Simulation summary

| Formula | Symmetry | Method | Formation energy per atom [eV atom⁻¹] |
|---|---|---|---|
| AuZn2Ga | P4/mmm, #123 | WC | -0.13 |
| Al3Cu2Ni | Imma, #74 | BEEF-vdW | -0.24 |